Simulation summary

- ScAgS2 (P-421m, tetragonal): DFT (LDA) hole effective mass mh* harmonically averaged over directions 0.492 m₀, Voigt–Reuss–Hill shear modulus 40.78 GPa, E_VRH 106.0 GPa, C11 136.3 GPa, C12 60.84 GPa